Computed values

According to r²SCAN, substitutional Ga on the Si site in hexagonal Si2 Ti1 W1 [P-6m2] (25% Ga) has a lattice constant a of 2.917 Å, a lattice constant c of 8.151 Å, a mean distance from the doped site to its 12 nearest neighbours of 2.835 Å and a change in volume per atom of 1.212 %.
At the GGA-PBE level, substitutional Ge on the Ga site (site 3 of 3) in trigonal Al3 As5 Ga3 Sb1 [P3m1] (16.7% Ge) shows a lattice constant a of 4.141 Å, a lattice constant c of 20.23 Å, a mean distance from the doped site to its 4 nearest neighbours of 2.563 Å and a change in volume per atom of 0.849 %.
At the GGA-PBEsol level, Hf substituting for Ti in VTiCN [R3m] (1 in 7) shows a lattice constant a of 2.964 Å, a lattice constant c of 14.57 Å, a mean distance from the doped site to its 6 nearest neighbours of 2.169 Å and a change in volume per atom of 1.998 %.
According to r²SCAN, substitutional Al on the Hf site in tetragonal Hf1 S2 [I-42d] (10% Al) has a lattice constant a of 5.785 Å, a lattice constant c of 10.58 Å, a mean distance from the doped site to its 4 nearest neighbours of 2.249 Å and a change in volume per atom of -2.633 %.
According to r²SCAN, substitutional Al on the Sn site in cubic Ge4 Si3 Sn1 [P-43m] (1 in 4) has a lattice constant a of 5.663 Å, a mean distance from the doped site to its 4 nearest neighbours of 2.440 Å and a change in volume per atom of -1.229 %.
At the GGA-PBEsol level, rhombohedral C1 O1 Y2 [R-3m] shows a lattice constant a of 3.489 Å and a lattice constant c of 16.95 Å.
At the r²SCAN level, monoclinic Cd5 S2 Se1 Te2 [Cm] shows a lattice constant a of 7.592 Å, a lattice constant b of 4.383 Å and a lattice constant c of 18.13 Å.
According to r²SCAN, substitutional Cl on the N site in rhombohedral Mo1 N3 W2 [R32] (1 in 12) has a lattice constant a of 5.003 Å, a lattice constant c of 8.840 Å, a mean distance from the doped site to its 6 nearest neighbours of 2.436 Å and a change in volume per atom of 4.831 %.
At the GGA-PBE level, substitutional Cu on the Ni site in tetragonal Ni2 Si2 Y1 [I4/mmm] (25% Cu) shows a lattice constant a of 3.976 Å, a lattice constant c of 9.648 Å, a mean distance from the doped site to its 4 nearest neighbours of 2.365 Å and a change in volume per atom of 1.276 %.
At the GGA-PBE level, substitutional N on the O site (next to 2 Nb) in monoclinic Nb1 O5 Ta1 [P2/m] (1 in 20) shows a lattice constant a of 3.855 Å, a lattice constant b of 7.783 Å, a lattice constant c of 6.886 Å, a mean distance from the doped site to its 2 nearest neighbours of 1.943 Å and a change in volume per atom of 0.572 %.
At the GGA-PBEsol level, tetragonal Ge3 W2 [I4/mmm] shows a lattice constant a of 3.233 Å and a lattice constant c of 14.30 Å.
According to GGA-PBEsol, substitutional Sn on the P site in tetragonal Nb1 P1 [I4_1md] (1 in 18) has a lattice constant a of 3.346 Å, a lattice constant c of 11.30 Å, a mean distance from the doped site to its 6 nearest neighbours of 2.671 Å and a change in volume per atom of 1.730 %.
At the GGA-PBE level, substitutional Fe on the Ga site (site 4 of 5) in monoclinic As6 Ga5 In1 [Cm] (20% Fe) shows a lattice constant a of 21.01 Å, a lattice constant b of 4.090 Å, a lattice constant c of 6.764 Å, a mean distance from the doped site to its 4 nearest neighbours of 2.396 Å and a change in volume per atom of -1.902 %.
At the GGA-PBEsol level, trigonal C2 Si1 Ta1 [P3m1] shows a lattice constant a of 3.195 Å and a lattice constant c of 5.516 Å.
At the PBE+D3(BJ) level, monoclinic Ga1 Sb1 Se2 Te1 [Pm] shows a lattice constant a of 6.893 Å, a lattice constant b of 3.906 Å, a lattice constant c of 9.630 Å, a density of 6.275 g/cm³, a mean distance to the nearest neighbour of 2.740 Å and a β of the conventional cell of 103.2 °.
According to PBE+D3(BJ), Mn substituting for Li in LiH2N [P42/ncm] (6.25% Mn) has a lattice constant a of 3.578 Å, a lattice constant c of 8.984 Å, a mean distance from the doped site to its 8 nearest neighbours of 2.310 Å and a change in volume per atom of 3.241 %.
According to GGA-PBEsol, In2Ga3As5 [C2] has a lattice constant a of 13.00 Å, a lattice constant b of 5.835 Å, a lattice constant c of 9.195 Å, a density of 5.458 g/cm³, a mean distance to the nearest neighbour of 2.490 Å and a β of the conventional cell of 134.8 °.
According to r²SCAN, substitutional Cd on the Al site (site 1 of 5) in rhombohedral Al5 As4 P1 [R3m] (1 in 15) has a lattice constant a of 3.991 Å, a lattice constant c of 49.27 Å, a mean distance from the doped site to its 4 nearest neighbours of 2.605 Å and a change in volume per atom of 1.280 %.
According to GGA-PBEsol, Ag2CuSn [P21/m] has a lattice constant a of 4.871 Å, a lattice constant b of 4.563 Å, a lattice constant c of 5.995 Å, a density of 9.920 g/cm³, a mean distance to the nearest neighbour of 2.736 Å and a β of the conventional cell of 90.15 °.
According to GGA-PBE, cubic C1 Ge3 Si4 [P-43m] has a lattice constant a of 5.299 Å.
According to GGA-PBEsol, substitutional Si on the Ga site in rhombohedral Ag1 Br1 Ga1 N1 [R3m] (1 in 7) has a lattice constant a of 3.295 Å, a lattice constant c of 21.52 Å, a mean distance from the doped site to its 3 nearest neighbours of 1.784 Å and a change in volume per atom of -0.433 %.
At the GGA-PBEsol level, substitutional Nb on the vanadium site in rhombohedral Mn1 Ta2 V3 [R-3m] (1 in 12) shows a lattice constant a of 5.004 Å, a lattice constant c of 11.94 Å, a mean distance from the doped site to its 6 nearest neighbours of 2.532 Å and a change in volume per atom of 1.590 %.
At the GGA-PBE level, Li substituting for Mg in geikielite (MgTiO3) [R-3] (1 in 8) shows a lattice constant a of 5.094 Å, a lattice constant c of 14.07 Å, a mean distance from the doped site to its 6 nearest neighbours of 2.191 Å and a change in volume per atom of 0.177 %.
At the r²SCAN level, substitutional Zn on the Si site (4-fold site) in tetragonal Rh1 Si3 Th1 [I4mm] (1 in 15) shows a lattice constant a of 4.254 Å, a lattice constant c of 9.751 Å, a mean distance from the doped site to its 4 nearest neighbours of 2.545 Å and a change in volume per atom of 0.495 %.